Calculated properties

At the r²SCAN+rVV10 level, an isolated sheet of ordered GeSe0.5Te0.5 (space group Pmc21) (3 layers) (remark: doubtful: the cells may differ in a second way, such as a distortion that only some of them made, so their differences needn't come from the stated change) shows a cleavage energy E_cl of 0.6 J/m^2. At the r²SCAN+rVV10 level, an isolated sheet of Ge2SnF8 (space group C2/m) (1 layer) shows a cleavage energy E_cl of 0.2 J/m^2. According to rVV10, an isolated sheet of MoVS3Se (space group Pm) (1 layer) has a cleavage energy E_cl of 0.5 J/m^2. At the MACE-MPA-0+D3(BJ) (machine-learned potential) level, a sheet of Mo2SSe3 (space group Pmc21) (1 layer) shows a cleavage energy E_cl of 0.5 J/m^2.